Simulation summary

Task: estimate the r²SCAN result for Ga6Al4AsN3P6 (C2).
Answer: mean distance from N to its 4 nearest neighbours 2.034 Å and mean distance from As to its 4 nearest neighbours 2.416 Å